Simulation summary

Crystal, Space group, Theory, Result
FeIn₄Mn₄Ni₄Ru₃, "P4̄3m, No. 215", GGA-PBEsol, density of electronic states g(E) within roughly 0.4 eV on either side of the Fermi level 0.816 states/eV per atom; DOS spin polarization near EF 38.20 %; maximum local spin moment 3.219 μ_B
Si₄TiW, "P4/nmm, No. 129", vdW-DF-cx, density of electronic states g(E) within roughly 0.4 eV on either side of the Fermi level 0.382 states/eV per atom